r2SCAN+SOC gives Rb2HgBr3Cl in Immm a spin splitting of the valence band of 0.00 meV, a valence-band spin-splitting constant of 0.00 eV Å, a CB spin splitting of 0.00 meV and a spin-splitting parameter α of the conduction band of 0.00 eV Å.
r2SCAN+SOC gives C₁₆H₄N₂S₂F₆ in P-1, No. 2 a spin splitting of the valence band of 0.00 meV, a valence-band spin-splitting constant of 0.00 eV Å, a CB spin splitting of 0.00 meV and a spin-splitting parameter α of the conduction band of 0.00 eV Å.
r2SCAN+SOC gives yttrium bismuth titanium oxide (YBi₇Ti₆O₂₄) in P1, No. 1 a spin splitting of the valence band of 8 meV, a CB spin splitting of 64 meV and a spin-splitting parameter α of the conduction band of 0.63 eV Å.
r2SCAN+SOC predicts that wurtzite magnesium telluride has a spin splitting of the valence band of 1 meV and a CB spin splitting of 0.00 meV.
r2SCAN+SOC gives Fr₃KTe₂O₈ in P-3m1, No. 164 a spin splitting of the valence band of 0.00 meV, a valence-band spin-splitting constant of 0.00 eV Å, a CB spin splitting of 0.00 meV and a spin-splitting parameter α of the conduction band of 0.00 eV Å.
r2SCAN+SOC predicts that Na₂S₃ (sodium trisulfide) in C2/c, No. 15 has a spin splitting of the valence band of 0.00 meV, a valence-band spin-splitting constant of 0.00 eV Å, a CB spin splitting of 0.00 meV and a spin-splitting parameter α of the conduction band of 0.00 eV Å.
r2SCAN+SOC gives strontium magnesium gallium nitride (SrMg₂Ga₂N₄) in Cm, No. 8 a spin splitting of the valence band of 0.00 meV and a CB spin splitting of 0.00 meV.
r2SCAN+SOC predicts that C₂₀H₁₃I in R-3, No. 148 has a spin splitting of the valence band of 0.00 meV, a valence-band spin-splitting constant of 0.00 eV Å, a CB spin splitting of 0.00 meV and a spin-splitting parameter α of the conduction band of 0.00 eV Å.
r2SCAN+SOC predicts that Sn₂SiSe₄ in P2₁/m, No. 11 has a spin splitting of the valence band of 0.00 meV, a valence-band spin-splitting constant of 0.00 eV Å, a CB spin splitting of 0.00 meV and a spin-splitting parameter α of the conduction band of 0.00 eV Å.
r2SCAN+SOC gives barium zinc selenide (Ba₂ZnSe₃) in Pnma, No. 62 a spin splitting of the valence band of 0.00 meV, a valence-band spin-splitting constant of 0.00 eV Å, a CB spin splitting of 0.00 meV and a spin-splitting parameter α of the conduction band of 0.00 eV Å.
r2SCAN+SOC gives WMo3Te2Se6 in P-6m2 a spin splitting of the valence band of 80 meV, a valence-band spin-splitting constant of 0.80 eV Å and a CB spin splitting of 19 meV.
r2SCAN+SOC gives double perovskite Sr₂InSbO₆ a spin splitting of the valence band of 0.00 meV, a valence-band spin-splitting constant of 0.00 eV Å, a CB spin splitting of 0.00 meV and a spin-splitting parameter α of the conduction band of 0.00 eV Å.
r2SCAN+SOC gives strontium magnesium cadmium chloride (SrMgCdCl₆) in P-31c, No. 163 a spin splitting of the valence band of 0.00 meV, a valence-band spin-splitting constant of 0.00 eV Å, a CB spin splitting of 0.00 meV and a spin-splitting parameter α of the conduction band of 0.00 eV Å.
r2SCAN+SOC gives CaIn2S4 in Cmcm a spin splitting of the valence band of 0.00 meV, a valence-band spin-splitting constant of 0.00 eV Å, a CB spin splitting of 0.00 meV and a spin-splitting parameter α of the conduction band of 0.00 eV Å.
r2SCAN+SOC predicts that C7H10O5 in P1 has a spin splitting of the valence band of 0.00 meV and a CB spin splitting of 0.00 meV.
r2SCAN+SOC predicts that tetragonal barium molybdate has a spin splitting of the valence band of 0.00 meV, a valence-band spin-splitting constant of 0.00 eV Å, a CB spin splitting of 0.00 meV and a spin-splitting parameter α of the conduction band of 0.00 eV Å.
r2SCAN+SOC gives ordered Rb₀.₈Na₀.₂H in R-3m, No. 166 a spin splitting of the valence band of 0.00 meV, a valence-band spin-splitting constant of 0.00 eV Å, a CB spin splitting of 0.00 meV and a spin-splitting parameter α of the conduction band of 0.00 eV Å.
r2SCAN+SOC gives CsPbPSe₄ in Pnma, No. 62 a spin splitting of the valence band of 0.00 meV, a valence-band spin-splitting constant of 0.00 eV Å, a CB spin splitting of 0.00 meV and a spin-splitting parameter α of the conduction band of 0.00 eV Å.
r2SCAN+SOC gives C₈H₈Cl₂CuNO₂ in P-1, No. 2 a spin splitting of the valence band of 0.00 meV, a valence-band spin-splitting constant of 0.00 eV Å, a CB spin splitting of 0.00 meV and a spin-splitting parameter α of the conduction band of 0.00 eV Å.
r2SCAN+SOC predicts that Sc₂O₃ (scandia) in R-3c, No. 167 has a spin splitting of the valence band of 0.00 meV, a valence-band spin-splitting constant of 0.00 eV Å, a CB spin splitting of 0.00 meV and a spin-splitting parameter α of the conduction band of 0.00 eV Å.
r2SCAN+SOC gives C₁₂H₁₂N₆O₄ in P-1, No. 2 a spin splitting of the valence band of 0.00 meV, a valence-band spin-splitting constant of 0.00 eV Å, a CB spin splitting of 0.00 meV and a spin-splitting parameter α of the conduction band of 0.00 eV Å.
r2SCAN+SOC predicts that RuTa₂(P₂O₇)₃ in P2₁/c, No. 14 has a spin splitting of the valence band of 0.00 meV, a valence-band spin-splitting constant of 0.00 eV Å, a CB spin splitting of 0.00 meV and a spin-splitting parameter α of the conduction band of 0.00 eV Å.
r2SCAN+SOC gives Hf₂ON₂ in P1, No. 1 a spin splitting of the valence band of 10 meV, a valence-band spin-splitting constant of 0.11 eV Å, a CB spin splitting of 0.00 meV and a spin-splitting parameter α of the conduction band of 0.05 eV Å.
r2SCAN+SOC predicts that Cs6Au2BrCl3 in C2/m has a spin splitting of the valence band of 0.00 meV, a valence-band spin-splitting constant of 0.00 eV Å, a CB spin splitting of 0.00 meV and a spin-splitting parameter α of the conduction band of 0.00 eV Å.
r2SCAN+SOC predicts that LiMgAlH6 in P42nm has a spin splitting of the valence band of 0.00 meV and a CB spin splitting of 0.00 meV.
r2SCAN+SOC gives C₁₈H₁₄Cl₂N₂Pd in C2/c, No. 15 a spin splitting of the valence band of 0.00 meV, a valence-band spin-splitting constant of 0.00 eV Å, a CB spin splitting of 0.00 meV and a spin-splitting parameter α of the conduction band of 0.00 eV Å.
r2SCAN+SOC predicts that C₁₂H₁₅NO₈S in P2₁, No. 4 has a spin splitting of the valence band of 0.00 meV and a CB spin splitting of 0.00 meV.
r2SCAN+SOC gives Rb2MgCdCl6 in R-3m a spin splitting of the valence band of 0.00 meV, a valence-band spin-splitting constant of 0.00 eV Å, a CB spin splitting of 0.00 meV and a spin-splitting parameter α of the conduction band of 0.00 eV Å.
r2SCAN+SOC predicts that CaYON in P4/mmm, No. 123 has a spin splitting of the valence band of 0.00 meV, a valence-band spin-splitting constant of 0.00 eV Å, a CB spin splitting of 0.00 meV and a spin-splitting parameter α of the conduction band of 0.00 eV Å.
r2SCAN+SOC predicts that potassium silver copper selenide (KAg₂CuSe₂) in C2/m, No. 12 has a spin splitting of the valence band of 0.00 meV, a valence-band spin-splitting constant of 0.00 eV Å, a CB spin splitting of 0.00 meV and a spin-splitting parameter α of the conduction band of 0.00 eV Å.
r2SCAN+SOC predicts that BaCaGeSe₄ in P2₁/m, No. 11 has a spin splitting of the valence band of 0.00 meV, a valence-band spin-splitting constant of 0.00 eV Å, a CB spin splitting of 0.00 meV and a spin-splitting parameter α of the conduction band of 0.00 eV Å.
r2SCAN+SOC predicts that C₂₈H₂₈Br₂N₄O₁₀Zn in P-1, No. 2 has a spin splitting of the valence band of 0.00 meV, a valence-band spin-splitting constant of 0.00 eV Å, a CB spin splitting of 0.00 meV and a spin-splitting parameter α of the conduction band of 0.00 eV Å.